BaMnH9 [P63/mmc]; r2SCAN shifted to the HSE06 gap; refractive index extrapolated to infinite wavelength 1.95; electronic part of the relative permittivity (ε_el) 3.82; real part of the complex refractive index at 589 nm 2.01; long-wavelength birefringence 0.054; birefringence at 589 nm 0.060; Abbe value 26
LaAgTa2O7 [I-4m2]; r2SCAN shifted to the HSE06 gap; refractive index extrapolated to infinite wavelength 2.03; electronic part of the relative permittivity (ε_el) 4.10; real part of the complex refractive index at 589 nm 2.07; long-wavelength birefringence 0.107; birefringence at 589 nm 0.117; Abbe value 32
MoVBaO6 [C2]; r2SCAN+U shifted to the HSE06 gap; refractive index extrapolated to infinite wavelength 2.16; electronic part of the relative permittivity (ε_el) 4.65; real part of the complex refractive index at 589 nm 2.30; long-wavelength birefringence 0.255; birefringence at 589 nm 0.340; photon energy hν at the 1 per micron onset of direct absorption 2.65 eV
W3Mg2Cs2O12 [P213]; r2SCAN shifted to the HSE06 gap; refractive index extrapolated to infinite wavelength 1.79; electronic part of the relative permittivity (ε_el) 3.21; real part of the complex refractive index at 589 nm 1.82; Abbe value 42; photon energy hν at the 1 per micron onset of direct absorption 6.50 eV; computed absorption threshold measured from the band-gap energy 0.11 eV
Rb3SiF7 [P4/mbm]; r2SCAN shifted to the HSE06 gap; refractive index extrapolated to infinite wavelength 1.42; electronic part of the relative permittivity (ε_el) 2.02; real part of the complex refractive index at 589 nm 1.43; long-wavelength birefringence 0.003; birefringence at 589 nm 0.003; Abbe value 120
AlLiCs2P2 [Ibam]; r2SCAN+rVV10 shifted to the HSE06 gap; refractive index extrapolated to infinite wavelength 2.49; electronic part of the relative permittivity (ε_el) 6.18; real part of the complex refractive index at 589 nm 2.71; long-wavelength birefringence 0.088; birefringence at 589 nm 0.137; photon energy hν at the 1 per micron onset of direct absorption 2.54 eV
Sn2Yb2O7 pyrochlore; r2SCAN shifted to the HSE06 gap; refractive index extrapolated to infinite wavelength 1.88; electronic part of the relative permittivity (ε_el) 3.55; real part of the complex refractive index at 589 nm 1.91; Abbe value 45; photon energy hν at the 1 per micron onset of direct absorption 4.20 eV; computed absorption threshold measured from the band-gap energy 0.12 eV
Ge2ON2 [Cc]; r2SCAN shifted to the HSE06 gap; refractive index extrapolated to infinite wavelength 1.93; electronic part of the relative permittivity (ε_el) 3.74; real part of the complex refractive index at 589 nm 1.97; long-wavelength birefringence 0.084; birefringence at 589 nm 0.088; Abbe value 38 [experimental value: Ge2ON2 (phase not stated): refractive index 1.8 (film, GeO2 layer nitrided by long ammonia anneal)]
Y2TeS2 [Immm]; r2SCAN+rVV10 shifted to the HSE06 gap; refractive index extrapolated to infinite wavelength 2.48; electronic part of the relative permittivity (ε_el) 6.14; real part of the complex refractive index at 589 nm 2.71; long-wavelength birefringence 0.258; birefringence at 589 nm 0.391; Abbe value 6.6
C10H9ClN2O6 [P-1]; r2SCAN+rVV10 shifted to the HSE06 gap; refractive index extrapolated to infinite wavelength 1.75; electronic part of the relative permittivity (ε_el) 3.05; real part of the complex refractive index at 589 nm 1.79; long-wavelength birefringence 0.240; birefringence at 589 nm 0.276; Abbe value 21
MgGeS3 [C2/m]; r2SCAN+rVV10 shifted to the HSE06 gap; refractive index extrapolated to infinite wavelength 2.29; electronic part of the relative permittivity (ε_el) 5.24; real part of the complex refractive index at 589 nm 2.40; long-wavelength birefringence 0.020; birefringence at 589 nm 0.029; Abbe value 15
ReK2Br2Cl4 [C2/m]; r2SCAN+rVV10 shifted to the HSE06 gap; refractive index extrapolated to infinite wavelength 1.90; electronic part of the relative permittivity (ε_el) 3.59; real part of the complex refractive index at 589 nm 1.96; long-wavelength birefringence 0.081; birefringence at 589 nm 0.107; Abbe value 15
Hf2ON2 [P1]; r2SCAN shifted to the HSE06 gap; refractive index extrapolated to infinite wavelength 2.47; electronic part of the relative permittivity (ε_el) 6.12; real part of the complex refractive index at 589 nm 2.57; long-wavelength birefringence 0.027; birefringence at 589 nm 0.030; Abbe value 21
K2Ge3Br8 [C2/m]; r2SCAN+rVV10 shifted to the HSE06 gap; refractive index extrapolated to infinite wavelength 2.09; electronic part of the relative permittivity (ε_el) 4.35; real part of the complex refractive index at 589 nm 2.19; long-wavelength birefringence 0.047; birefringence at 589 nm 0.061; Abbe value 14
ordered Rb0.375K0.625Br [R-3m]; r2SCAN+rVV10 shifted to the HSE06 gap; refractive index extrapolated to infinite wavelength 1.61; electronic part of the relative permittivity (ε_el) 2.58; real part of the complex refractive index at 589 nm 1.63; long-wavelength birefringence 0.000; birefringence at 589 nm 0.000; Abbe value 39
double perovskite Ca2FeWO6 [P21/c]; r2SCAN+U shifted to the HSE06 gap; refractive index extrapolated to infinite wavelength 2.21; electronic part of the relative permittivity (ε_el) 4.89; real part of the complex refractive index at 589 nm 2.38; long-wavelength birefringence 0.082; birefringence at 589 nm 0.184; photon energy hν at the 1 per micron onset of direct absorption 2.32 eV
La2H2ICl3 [P3m1]; r2SCAN shifted to the HSE06 gap + spin-orbit coupling; refractive index extrapolated to infinite wavelength 2.01; electronic part of the relative permittivity (ε_el) 4.04; real part of the complex refractive index at 589 nm 2.07; long-wavelength birefringence 0.096; birefringence at 589 nm 0.108; Abbe value 25
ZnHgSrF6 [P-31c]; r2SCAN shifted to the HSE06 gap; refractive index extrapolated to infinite wavelength 1.52; electronic part of the relative permittivity (ε_el) 2.31; real part of the complex refractive index at 589 nm 1.53; long-wavelength birefringence 0.033; birefringence at 589 nm 0.035; Abbe value 59
Ga2BaO4 [P63]; r2SCAN shifted to the HSE06 gap; refractive index extrapolated to infinite wavelength 1.76; electronic part of the relative permittivity (ε_el) 3.08; real part of the complex refractive index at 589 nm 1.78; long-wavelength birefringence 0.027; birefringence at 589 nm 0.029; Abbe value 42
ordered BaTe0.5Se0.5 [P4/mmm]; r2SCAN+rVV10 shifted to the HSE06 gap; refractive index extrapolated to infinite wavelength 2.27; electronic part of the relative permittivity (ε_el) 5.14; real part of the complex refractive index at 589 nm 2.45; long-wavelength birefringence 0.005; birefringence at 589 nm 0.011; photon energy hν at the 1 per micron onset of direct absorption 2.76 eV
defect chalcopyrite In2ZnTe4; r2SCAN shifted to the HSE06 gap + spin-orbit coupling; refractive index extrapolated to infinite wavelength 2.95; electronic part of the relative permittivity (ε_el) 8.70; real part of the complex refractive index at 589 nm 3.50; long-wavelength birefringence 0.057; birefringence at 589 nm 0.089; photon energy hν at the 1 per micron onset of direct absorption 1.46 eV
NpBaLiO5 [C2/c]; r2SCAN shifted to the HSE06 gap + spin-orbit coupling; refractive index extrapolated to infinite wavelength 1.98; electronic part of the relative permittivity (ε_el) 3.93; real part of the complex refractive index at 589 nm 2.06; long-wavelength birefringence 0.074; birefringence at 589 nm 0.061; photon energy hν at the 1 per micron onset of direct absorption 2.89 eV
Ge2VO6 [P21/c]; r2SCAN+U shifted to the HSE06 gap; refractive index extrapolated to infinite wavelength 1.91; electronic part of the relative permittivity (ε_el) 3.66; real part of the complex refractive index at 589 nm 1.97; long-wavelength birefringence 0.096; birefringence at 589 nm 0.103; photon energy hν at the 1 per micron onset of direct absorption 2.80 eV
TiCeSbO6 [P312]; r2SCAN+U shifted to the HSE06 gap; refractive index extrapolated to infinite wavelength 1.96; electronic part of the relative permittivity (ε_el) 3.84; real part of the complex refractive index at 589 nm 2.00; long-wavelength birefringence 0.064; birefringence at 589 nm 0.069; photon energy hν at the 1 per micron onset of direct absorption 5.09 eV
usovite-type Fe2CuCaBa2F14; r2SCAN+U shifted to the HSE06 gap; refractive index extrapolated to infinite wavelength 1.50; electronic part of the relative permittivity (ε_el) 2.26; real part of the complex refractive index at 589 nm 1.51; long-wavelength birefringence 0.007; birefringence at 589 nm 0.007; Abbe value 84
CaSn2S3 [I4/mmm]; r2SCAN shifted to the HSE06 gap; refractive index extrapolated to infinite wavelength 4.08; electronic part of the relative permittivity (ε_el) 16.7; real part of the complex refractive index at 589 nm 4.45; long-wavelength birefringence 0.997; birefringence at 589 nm 0.500; photon energy hν at the 1 per micron onset of direct absorption 0.57 eV
Mg3K2CsH9 [R-3m]; r2SCAN shifted to the HSE06 gap; refractive index extrapolated to infinite wavelength 1.75; electronic part of the relative permittivity (ε_el) 3.07; real part of the complex refractive index at 589 nm 1.80; long-wavelength birefringence 0.002; birefringence at 589 nm 0.004; Abbe value 24
ScMgLiBr6 [P-31c]; r2SCAN+rVV10 shifted to the HSE06 gap; refractive index extrapolated to infinite wavelength 1.92; electronic part of the relative permittivity (ε_el) 3.68; real part of the complex refractive index at 589 nm 1.97; long-wavelength birefringence 0.014; birefringence at 589 nm 0.015; Abbe value 24
NaV5Se8 [Cm]; r2SCAN shifted to the HSE06 gap; refractive index extrapolated to infinite wavelength 3.56; electronic part of the relative permittivity (ε_el) 12.7; real part of the complex refractive index at 589 nm 3.23; long-wavelength birefringence 0.131; birefringence at 589 nm 0.284; photon energy hν at the 1 per micron onset of direct absorption 0.96 eV
TiCrAgS4 [I212121]; r2SCAN shifted to the HSE06 gap; refractive index extrapolated to infinite wavelength 3.50; electronic part of the relative permittivity (ε_el) 12.2; real part of the complex refractive index at 589 nm 3.24; long-wavelength birefringence 0.146; birefringence at 589 nm 0.235; photon energy hν at the 1 per micron onset of direct absorption 0.82 eV
SnAg2BaSe3S [P1]; r2SCAN+rVV10 shifted to the HSE06 gap; refractive index extrapolated to infinite wavelength 2.61; electronic part of the relative permittivity (ε_el) 6.80; real part of the complex refractive index at 589 nm 2.91; long-wavelength birefringence 0.197; birefringence at 589 nm 0.307; photon energy hν at the 1 per micron onset of direct absorption 2.21 eV
NiP3O9 [P-1]; r2SCAN+U shifted to the HSE06 gap; refractive index extrapolated to infinite wavelength 1.90; electronic part of the relative permittivity (ε_el) 3.63; long-wavelength birefringence 0.608; birefringence at 589 nm 1.438; photon energy hν at the 1 per micron onset of direct absorption 1.58 eV; computed absorption threshold measured from the band-gap energy 0.01 eV